{"compound": "bare Ru(0001) versus AlN(0001), with NH2 on three in four of the top Al atoms and NH3 on the rest", "system": "initial uptake of bis(ethylcyclopentadienyl)ruthenium after the inhibitor trimethoxy(propyl)silane (100 Pa; a layer with a one-molecule gap in each cell wherever it stays), precursor at 10 Pa", "method": "transition-state theory on optB88-vdW//r2SCAN+rVV10 (no better than guessing on published processes)", "remark": "r2SCAN+rVV10 missed its lab check on sticking probabilities; first steps on ideal surfaces, not a film's selectivity; this approach missed its lab check on selectivity; uptake on AlN may be too low", "log10 of the uptake selectivity for Ru(0001) over AlN (ratio of rates) at 150 °C": 32.4, "log10 of the uptake selectivity for Ru(0001) over AlN (ratio of rates) at 250 °C": 27.1, "log10 of the uptake selectivity for Ru(0001) over AlN (ratio of rates) at 350 °C": 23.4}